rev-vdW-DF2 gives SiCl2 adsorbed on Si-terminated C54-TiSi2(111) precovered with 8.8 Si per nm² (1.36 nm² cell) a shortest adsorbate-surface Si-Si bond length of 2.31 Å and an intra-adsorbate Cl–Si bond length of 2.07 Å. rev-vdW-DF2 predicts that SiCl₂I adsorbed on the Si-terminated (10-11) surface of hexagonal MoSi₂ (remark: the surface itself rearranges; some starts fell apart, so it may be short-lived) has a shortest adsorbate-surface Si-Si bond length of 2.35 Å, a d(I_ads–Si_surf), shortest of 2.90 Å, a d(I_ads–Mo_surf), shortest of 2.92 Å, an intra-adsorbate Cl–Si bond length of 2.07 Å and an intra-adsorbate Si–I bond length of 2.67 Å. rev-vdW-DF2 predicts that SiHCl₂* on acac-precovered NiSi(111) (mixed Ni–Si termination, 1.9 acac ligands/nm²) (1.54 nm² cell, acac: acetylacetonate) has a shortest adsorbate-surface Si-Si bond length of 2.39 Å, an intra-adsorbate Cl–Si bond length of 2.10 Å and an intra-adsorbate Si–H bond length of 1.49 Å.